individual Cu atom on the (100) surface of Au / r²SCAN+rVV10 (remark: this method missed its lab check on metal adatoms) / Eb of the adatom relative to the free atom (negative = bound) -3.642 eV
a single Pd adatom on bare InP(110) / r²SCAN+rVV10 (remark: this method missed its lab check on metal adatoms; the adatom is metastable, as it's lower once it enters or rearranges the surface; it lies within the top layers, so is no ordinary adatom) / Eb of the adatom relative to the free atom (negative = bound) -3.771 eV
a single Nb adatom on Al(100) / RPBE (remark: the same calculation in r2SCAN+rVV10 missed its lab check on metal adatoms; the adatom is metastable, as it's lower once it enters or rearranges the surface; functionals disagree on its spin) / Eb of the adatom relative to the free atom (negative = bound) -4.462 eV
individual In atom on the (0001) surface of Zn / DFT-PBEsol (remark: the same calculation in r2SCAN+rVV10 missed its lab check on metal adatoms) / Eb of the adatom relative to the free atom (negative = bound) -1.961 eV
a single Ir adatom on bare wurtzite ZnO(10-10) / rev-vdW-DF2 (remark: the same calculation in r2SCAN+rVV10 missed its lab check on metal adatoms; the adatom is metastable, as it's lower once it enters or rearranges the surface) / Eb of the adatom relative to the free atom (negative = bound) -3.356 eV
single Ag adatom on monolayer h-BN under 1.5% of biaxial tension / r²SCAN+rVV10 (remark: this method missed its lab check on metal adatoms) / Eb of the adatom relative to the free atom (negative = bound) -0.300 eV
individual N atom on the (0001) surface of Zr / r²SCAN+rVV10 (remark: not checked against measurements; the adatom is metastable, as it's lower once it enters or rearranges the surface; the slab's magnetism may be an artefact) / Eb of the adatom relative to the free atom (negative = bound) -7.953 eV
a single Nb adatom on monolayer MoTe2 / r²SCAN+rVV10 (remark: this method missed its lab check on metal adatoms; the adatom is metastable, as it's lower once it enters or rearranges the surface) / Eb of the adatom relative to the free atom (negative = bound) -2.151 eV
isolated Mn atom adsorbed on 1L-MoS₂ at +3% biaxial strain / rev-vdW-DF2 (remark: the same calculation in r2SCAN+rVV10 missed its lab check on metal adatoms; functionals disagree on its spin) / Eb of the adatom relative to the free atom (negative = bound) -1.449 eV
one Co atom adsorbed on two W monolayers grown pseudomorphically on Mo(110) / r²SCAN+rVV10 (remark: this method missed its lab check on metal adatoms; functionals disagree on its spin; the added element's arrangement is assumed) / Eb of the adatom relative to the free atom (negative = bound) -4.505 eV
atomic Ta on a single ZrS₂ sheet (1T polytype, isolated adatom) / r²SCAN+rVV10 (remark: this method missed its lab check on metal adatoms) / Eb of the adatom relative to the free atom (negative = bound) -5.803 eV
Zn/H/Ge(100)-(2×1) (single Zn adatom, one H per dimer atom) / DFT-PBEsol (remark: the same calculation in r2SCAN+rVV10 missed its lab check on metal adatoms) / Eb of the adatom relative to the free atom (negative = bound) -0.342 eV
a single Na adatom on bare anatase TiO2(101) / DFT-PBEsol (remark: the same calculation in r2SCAN+rVV10 missed its lab check on metal adatoms) / Eb of the adatom relative to the free atom (negative = bound) -2.604 eV
lone Co adatom on the Ir-alloyed Ru(0001) surface, with Ir in 25% of top-layer sites / RPBE (remark: the same calculation in r2SCAN+rVV10 missed its lab check on metal adatoms; the added element's arrangement is assumed) / Eb of the adatom relative to the free atom (negative = bound) -3.482 eV
single Al adatom on Si(100)-(2×1), with one OH and one H on each dimer, and every OH on the same side of the row / r²SCAN+rVV10 (remark: this method missed its lab check on metal adatoms; the adatom is only metastable, as it can react with the surface; may depend on the cell and k-mesh) / Eb of the adatom relative to the free atom (negative = bound) -1.789 eV
a single V adatom on Pd(111) / DFT-PBEsol (remark: the same calculation in r2SCAN+rVV10 missed its lab check on metal adatoms; functionals disagree on its spin) / Eb of the adatom relative to the free atom (negative = bound) -5.389 eV
a single Pt adatom on monolayer 1T-SnS2 / rev-vdW-DF2 (remark: the same calculation in r2SCAN+rVV10 missed its lab check on metal adatoms) / Eb of the adatom relative to the free atom (negative = bound) -5.057 eV